Simulation summary

crystal & symmetry & system & functional & remark & result \\
\hline
Cs2KGaCl6 & F-43m & - & DFT-PBEsol & doubtful & hole eff. mass (directional harmonic avg.) 3.247 m0 \\
Ag$_{3}$Cu$_{3}$In$_{2}$ & No. 25 & cadmium incorporated on the indium sublattice (site 2 of 2), with 25% cadmium & DFT-PBEsol & - & electronic DOS in a window of about ±0.4 eV centered on the Fermi energy 0.297 states/eV per atom \\
Ta3NbC4 & Pm-3m & neutral C vacancy (next to 6 Ta), 32-atom cell & DFT-PBE & doubtful: the k-mesh, or the interpolation on it, may be too coarse & electronic DOS in a window of about ±0.4 eV centered on the Fermi energy 0.355 states/eV per atom \\
Ge$_{2}$SiC & No. 160 & gallium incorporated on the silicon sublattice, 1-in-7 replacement & DFT (r2SCAN) & - & electronic DOS in a window of about ±0.4 eV centered on the Fermi energy 0.135 states/eV per atom \\
HfTiS$_{2}$Se$_{2}$ & No. 8 & - & PBE+D3(BJ) & - & lattice constant a 13.14 Å; lattice constant b 3.545 Å; length of lattice vector c 6.141 Å; mass density 5.854 g/cm³; average nearest-neighbor distance ⟨d$_{NN}$⟩ 2.490 Å; lattice angle β of the conventional cell 117.2 degrees \\
PdNiIn$_{3}$ & No. 156 & (11$\bar{2}$0)-oriented surface, t$_{film}$ = 8.9 Å & DFT-PBEsol & - & average nearest-neighbor distance ⟨d$_{NN}$⟩ 2.641 Å; slab thickness between the outermost nuclei 6.963 Å; shortest interatomic distance 2.557 Å \\
hcp Re & P63/mmc & Fe substituting for Re, 1 in 36 & DFT-PBEsol & - & ΔE$_{sub}$ 0.12 eV \\
rutile GeO$_{2}$ & No. 136 & (001)-oriented surface, t$_{film}$ = 7.2 Å & DFT (LDA) & - & electron affinity 6.42 eV \\